With HSE06 + transition-state theory with a kT/h prefactor, we obtain for silicon dangling bond with two Si neighbors and one O neighbor, near the interface of a HfO₂/SiO₂ bilayer on Si(001) (0.6 Å into the Si from interface 1, the upper (001) face of Si against SiO2, total charge 0, reaction: Si-H + H′2 → Si-H′ + HH′) (remark: one path at one site in one model; more than one step, with one saddle converged; this method missed its lab check) a log10 of the zero-point-corrected forward rate per second (at 125 °C) of -9.4, a log10 of the zero-point-corrected forward rate per second (at 400 °C) of -0.1, a log10 of the zero-point-corrected reverse rate per second (at 125 °C) of -15.5 and a log10 of the zero-point-corrected reverse rate per second (at 400 °C) of -3.6.

With HISS + transition-state theory with a kT/h prefactor, we obtain for a regular Si-O bond near the interface of SiO2 on the polar faces of 4H-SiC (0.1 Å into the amorphous SiO2 from interface 1, the Si face, (0001), of 4H-SiC against SiO2, total charge 0, reaction: Si-O + H2O → Si-OH + H-O) (remark: one path at one site in one model; the bonds that change differ from those named; not checked against measurements) a log10 of the zero-point-corrected forward rate per second (at 125 °C) of -56.8, a log10 of the zero-point-corrected forward rate per second (at 400 °C) of -28.1, a log10 of the zero-point-corrected reverse rate per second (at 125 °C) of 9.6 and a log10 of the zero-point-corrected reverse rate per second (at 400 °C) of 11.2.

With r2SCAN + transition-state theory with a kT/h prefactor, we obtain for vacant O site near the boundary between non-crystalline SiO₂ and non-crystalline InGaZnO₄ (1.6 Å into the amorphous SiO2 from interface 1, total charge +1, reaction: H in the O vacancy → the vacancy + H on a nearby anion) (remark: one path at one site in one model; may include a change elsewhere in the stack; not checked against measurements) a log10 of the zero-point-corrected forward rate per second (at 125 °C) of -12.1, a log10 of the zero-point-corrected forward rate per second (at 400 °C) of -1.6, a log10 of the zero-point-corrected reverse rate per second (at 125 °C) of -13.1 and a log10 of the zero-point-corrected reverse rate per second (at 400 °C) of -2.2.

With HISS + transition-state theory with a kT/h prefactor, we obtain for a regular Si-N bond near the interface of Si3N4 on the polar faces of GaN (1.1 Å into the amorphous Si3N4 from interface 2, the N face, (000-1), of GaN against Si3N4, total charge 0, reaction: Si-N + H2O → Si-OH + H-N) (remark: one path at one site in one model; the bonds that change differ from those named; an end point may not be fully relaxed; may include a change elsewhere in the stack; a higher saddle may be missing; more than one step, with one saddle converged; not checked against measurements) a log10 of the zero-point-corrected forward rate per second (at 125 °C) of -7.4 and a log10 of the zero-point-corrected forward rate per second (at 400 °C) of 1.1.

With RPBE + transition-state theory with a kT/h prefactor, we obtain for vacant O site near the boundary between non-crystalline Al₂O₃ and non-crystalline InGa₃Zn₂O₈ (1.3 Å into the amorphous Al2O3 from interface 2, total charge 0, reaction: the O vacancy + H2 → 2 H on its cations) (remark: one path at one site in one model; not checked against measurements) a log10 of the zero-point-corrected forward rate per second (at 125 °C) of 10.9, a log10 of the zero-point-corrected forward rate per second (at 400 °C) of 11.9, a log10 of the zero-point-corrected reverse rate per second (at 125 °C) of -1.9 and a log10 of the zero-point-corrected reverse rate per second (at 400 °C) of 4.4.

Calculations on a regular Si-N bond near the interface of nitrided SiO2 on Si(001) (1.5 Å into the amorphous SiO2 from interface 1, total charge 0, reaction: Si-N + H2 → Si-H + H-N) with HISS + transition-state theory with a kT/h prefactor (remark: one path at one site in one model; may include a change elsewhere in the stack; the reactants have a lower arrangement; not checked against measurements) yield a log10 of the zero-point-corrected forward rate per second (at 125 °C) of -14.4 and a log10 of the zero-point-corrected forward rate per second (at 400 °C) of -3.0.

Calculations on a regular O atom near the interface of amorphous HfO2 on amorphous InGaZnO4 (5.7 Å into the amorphous HfO2 from interface 1, total charge +1, reaction: O-H → H on another O, sought towards the channel's middle) with HSE06 + transition-state theory with a kT/h prefactor (remark: one path at one site in one model; an end point may not be fully relaxed; not checked against measurements) yield a log10 of the zero-point-corrected forward rate per second (at 125 °C) of 7.1 and a log10 of the zero-point-corrected forward rate per second (at 400 °C) of 9.7.

Calculations on an O dangling bond (backed by two Hf) near the interface of amorphous HfO2 on monolayer WS2 (1.1 Å into the amorphous HfO2 from interface 2, total charge 0, reaction: O-H + H′2 → O-H′ + HH′) with HISS + transition-state theory with a kT/h prefactor (remark: one path at one site in one model; not checked against measurements) yield a log10 of the zero-point-corrected forward rate per second (at 125 °C) of -24.3, a log10 of the zero-point-corrected forward rate per second (at 400 °C) of -8.8, a log10 of the zero-point-corrected reverse rate per second (at 125 °C) of -24.4 and a log10 of the zero-point-corrected reverse rate per second (at 400 °C) of -8.9.

Calculations on a regular O atom near the interface of amorphous Al2O3 on β-Ga2O3(-201) (5.0 Å into the amorphous Al2O3 from interface 1, total charge +1, reaction: O-H → H on another O, sought towards the channel's middle) with HSE06 + transition-state theory with a kT/h prefactor (remark: one path at one site in one model; not checked against measurements) yield a log10 of the zero-point-corrected forward rate per second (at 125 °C) of 2.2 and a log10 of the zero-point-corrected forward rate per second (at 400 °C) of 6.8.

With r2SCAN + transition-state theory with a kT/h prefactor, we obtain for an As dangling bond (back-bonds to one As, one Ga and one In) near Al₂O₃ on In₀.₅Ga₀.₅As(001) with an As-terminated surface (1.4 Å into the In0.5Ga0.5As from interface 2, the lower As-terminated (001) face of In0.5Ga0.5As against Al2O3, total charge 0, reaction: As• + NH3 → As-NH2 + H) (remark: one path at one site in one model; the bonds that change differ from those named; the released atom ends up bonded, not free; not checked against measurements) a log10 of the zero-point-corrected forward rate per second (at 125 °C) of 3.4 and a log10 of the zero-point-corrected forward rate per second (at 400 °C) of 7.5.

Calculations on an O dangling bond (backed by one Ge) near the interface of GeO2 on Ge(001) (5.0 Å into the amorphous GeO2 from interface 2, total charge 0, reaction: O-H → bare O + H on a nearby anion) with HSE06 + transition-state theory with a kT/h prefactor (remark: one path at one site in one model; not checked against measurements) yield a log10 of the zero-point-corrected forward rate per second (at 125 °C) of -10.6 and a log10 of the zero-point-corrected forward rate per second (at 400 °C) of -0.7.

Calculations on Si dangling bond with two Si and one O back bonds near the Si(001)/HfO₂ interface (0.6 Å into the Si from interface 2, the lower (001) face of Si against HfO2, total charge 0, reaction: Si-H + H′2 → Si-H′ + HH′) with HSE06 + transition-state theory with a kT/h prefactor (remark: one path at one site in one model; the reactants have a lower arrangement; this method missed its lab check) yield a log10 of the zero-point-corrected forward rate per second (at 125 °C) of -7.9 and a log10 of the zero-point-corrected forward rate per second (at 400 °C) of 0.8.

With HISS + transition-state theory with a kT/h prefactor, we obtain for a Si dangling bond (backed by two Si and one Ge, a centre of the Pb family) near the interface of SiO2 on Si0.75Ge0.25(001) strained to Si (0.9 Å into the Si0.75Ge0.25 from interface 1, total charge +1, reaction: Si-H + H in a bond of the channel → bare Si + H2) (remark: one path at one site in one model; the reactants have a lower arrangement; the same calculation in HSE06 missed its lab check) a log10 of the zero-point-corrected forward rate per second (at 125 °C) of 0.6 and a log10 of the zero-point-corrected forward rate per second (at 400 °C) of 5.9.

Calculations on regular Hf-O bonding site near the all-amorphous interface of HfO₂ on In₂O₃ (1.5 Å into the amorphous HfO2 from interface 2, total charge 0, reaction: Hf-O + H2O → Hf-OH + H-O) with HISS + transition-state theory with a kT/h prefactor (remark: one path at one site in one model; the bonds that change differ from those named; not checked against measurements) yield a log10 of the zero-point-corrected forward rate per second (at 125 °C) of 0.7, a log10 of the zero-point-corrected forward rate per second (at 400 °C) of 5.9, a log10 of the zero-point-corrected reverse rate per second (at 125 °C) of 9.2 and a log10 of the zero-point-corrected reverse rate per second (at 400 °C) of 10.9.

Calculations on Si dangling bond with two N and one O back bonds near the Si(001)/Si₄O₅N₂ interface (4.1 Å into the amorphous Si4O5N2 from interface 1, total charge 0, reaction: Si-H + H′2 → Si-H′ + HH′) with HISS + transition-state theory with a kT/h prefactor (remark: one path at one site in one model; not checked against measurements) yield a log10 of the zero-point-corrected forward rate per second (at 125 °C) of -13.3, a log10 of the zero-point-corrected forward rate per second (at 400 °C) of -2.4, a log10 of the zero-point-corrected reverse rate per second (at 125 °C) of -27.5 and a log10 of the zero-point-corrected reverse rate per second (at 400 °C) of -10.8.

With HISS + transition-state theory with a kT/h prefactor, we obtain for an O vacancy near the interface of amorphous HfO2 on amorphous InGa3Zn2O8 (2.0 Å into the amorphous HfO2 from interface 2, total charge +1, reaction: H in the O vacancy → the vacancy + H on a nearby anion) (remark: one path at one site in one model; may include a change elsewhere in the stack; not checked against measurements) a log10 of the zero-point-corrected forward rate per second (at 125 °C) of -18.5 and a log10 of the zero-point-corrected forward rate per second (at 400 °C) of -5.5.